Computed values

According to GGA-PBEsol, interstitial C at the coincidence interface of C54 TiSi2(001) with bcc Ta(110) (one solute atom per 1.18 nm², matched at 6:15 surface cells, rotated by 10.7°, Ta strained by 1.6% and 0.2%, with a the shortest axis and c the longest) (remark: not checked against measurements; an idealized interface, with no sites tried inside the Ta) has a ΔE_seg for the preferred segregation site, vs an interstitial site in bulk TiSi2 (<0 = bound) of -3.04 eV.

At the r²SCAN ΔSCF on r²SCAN+rVV10 geometries level, a surface Al atom (bonded to 3 N and F; 1.8 Å below the adsorbate-free surface's top heavy atom; Al-N 1.86 to 1.92 Å, Al-F 1.92 Å; one of 2 alike) beside reacted HCl (split into Cl (on Al) and H (on F)) on AlN(0001) with 3/4 ML of F (1 ML = one per top-layer Al atom) (coverage 1.00 per nm²) (remark: its lab check passed, but had no case like this; the slab has an unscreened polarization field; the slab's own field lowers the top's lines by roughly 0.55 eV against the substrate's; other products may be lower) shows a XPS chemical shift of Al 2p3/2 from the substrate component of 0.91 eV and an initial-state contribution to the Al 2p3/2 core-level shift relative to the substrate peak of 0.62 eV.

According to scalar-relativistic ωB97M-V, an isolated system of one neutral sulfur atom and one neutral palladium atom (lowest electronic state found, relative to the separate atoms) (remark: not checked against measurements) has an interatomic potential energy U(r) at r = 2 Å of -2.227 eV.

According to optB88-vdW//rev-vdW-DF2, Ru(PF2)2(PF3)2* → Ru(PF2)(PF3)2* + PF2* on Ru(0001) (remark: this method puts whole depositions too far uphill) has a reaction energy with each species adsorbed separately of 0.15 eV.

According to rev-vdW-DF2, the reaction CFO* → CO* + F* on Mo(110) (remark: not checked against measurements) has a reaction energy with each species adsorbed separately of -1.31 eV.

According to r²SCAN+rVV10, the band of the antisymmetric C-H stretch of CH3 bonded to N (the lower in wavenumber of 2 such; 5 modes per cell) at the reacting site after the step O-H* + HfCp(NMe2)3 → O-Hf(C5H5)(NMe2)2* + HNMe2 on SiO2(101) (α-cristobalite, 4.9 single silanols/nm²) (1.6 nm² cell) (remark: such values missed their lab check in r2SCAN+rVV10; the product may have lower forms) has an intensity-weighted mean harmonic frequency of 3005 cm-1, an anharmonic wavenumber ν̃_anh (Morse approximation) of 2873 cm-1 and a harmonic frequency with H replaced by D of 2225 cm-1.

According to PBE0-D3(BJ), the gas-phase reaction InCl3(PH3) → InCl3 + PH3 (remark: this method missed its lab check) has a bond dissociation enthalpy at 298 K of 70.9 kJ mol⁻¹ and a ΔS of reaction at T = 298 K and p = 1 bar of 130 J/(mol K).

According to HSE06-D3(BJ)//r²SCAN+rVV10, the reaction Hf(Me2amd)* + H(Me2amd)(g) → Hf(Me2amd)2* + H* (on O) (Me2amd = N,N'-dimethylacetamidinate) at a top Hf atom (originally bonded to 5 O) on amorphous HfO2 at zero adsorbate coverage (1.19 nm² cell) (remark: not checked against measurements; a state may be metastable; one patch of a glass that a learned potential made) has an energy change on ligand uptake of -0.51 eV.

At the binary-encounter-Bethe (BEB) theory on Hartree-Fock orbitals with an ωB97M-V threshold level, gaseous Ru(OAc)3 (name: tris(acetato)ruthenium) (remark: not checked against measurements; its ionization threshold is unsure; Hartree-Fock's electronic state may differ from DFT's) shows a maximum total EI cross section of 24.5 Å² and an electron energy at the ionization cross section maximum of 92 eV.

According to RPBE//r²SCAN+rVV10, a neutral In atom on Si's site in H-covered Si(001)-2×1, strained by +3.0% in its plane (2.51 nm² cell) (remark: r2SCAN+rVV10 missed its lab check) has a segregation energy from layer 9 to layer 6, negative if favorable of -0.02 eV and a segregation energy from the ninth atomic layer to the top atomic layer, with that site's H gone to the gas as ½ H2 (negative if favourable) of -0.71 eV.

At the r²SCAN level, H migration by the interstitial mechanism in Rh [Fm-3m] (at the highest saddle for diffusion in three dimensions, H next to 3 Rh) shows an energy ħω of the lower of the two H modes transverse to the diffusion path (frozen lattice) of 198 meV and a higher H vibrational frequency ħω normal to the jump path in a rigid host lattice of 198 meV.

According to r²SCAN+rVV10//rev-vdW-DF2, the loss of one F atom from adsorbed AlF3 to the W(110) surface, leaving AlF2* and F* (remark: the same calculation in rev-vdW-DF2 missed its lab check) has a forward activation barrier from the adsorbed reactant of 0.60 eV and a transition-state energy referenced to the vapor-phase reactant of -1.75 eV.

According to a collision-limit estimate on PBE0-D3(BJ), the gas-phase reaction SiCp(NMe2)3 → Si(NMe2)3 + Cp (remark: not checked against measurements) has a log10 of the upper-bound first-order rate constant (s⁻¹) in the high-pressure limit at 200 °C of -12.0, a log10 of the upper-bound first-order rate constant (s⁻¹) in the high-pressure limit at 300 °C of -6.2 and a log10 of the upper-bound first-order rate constant (s⁻¹) in the high-pressure limit at 400 °C of -2.2.

According to RPBE, an interlayer of carbon (11.5 atoms/nm²) sandwiched between two (111) surfaces of L1_2-ordered Al3Sc (listed from the bottom up, close-packed rows parallel, the two leads aligned) (remark: the same calculation in r2SCAN missed its lab check; an idealized interface) has a minimum work of separation of 1.95 J m-2.

According to r²SCAN ΔSCF on r²SCAN+rVV10 geometries, a Si atom (bonded to N and 3 C) of intact adsorbed SiMe3(NMe2) on bare cubic TaN(100), distorted (coverage 0.65 per nm²) (remark: not checked against measurements; the thin slab distorts; the surface is metastable, as it has a lower form; the slab is probably too thin, so it may be 0.4 eV off; at best metastable, as a reacted form is lower) has an initial-state part of the Si 2p3/2 shift (relative to Si bonded to N and 3 C in gaseous SiMe3(NMe2), after adding the adsorbate-free surface's work function) of 1.77 eV.

At the PBE0-D3(BJ)/SMD//B3LYP-D4 with no outer waters and a literature proton hydration energy level, [Ru(NO3)(H2O)5]²⁺(aq) ⇌ [Ru(NO3)(OH)(H2O)4]⁺(aq) + H⁺(aq) (ligand, in any protonation state: nitrate) (remark: the same calculation in ωB97M-V/SMD missed its lab check; the method's mean absolute error on like measurements is 4.1 log units; a structure keeps a stray imaginary mode) shows an acidity constant pK_a at 25 °C of -2.4.